We ran PBE+D3 on CdI2-type MgBr₂ (P3̄m1) (+1% isotropic strain within the (0001) plane) and found that its lowest optical phonon at the zone centre (negative if imaginary) is 91.24 cm⁻¹, its mean electronic relative permittivity is 3.380, its long-wavelength refractive index (mean over directions) is 1.839 and its birefringence (extraordinary less ordinary index) is -0.104.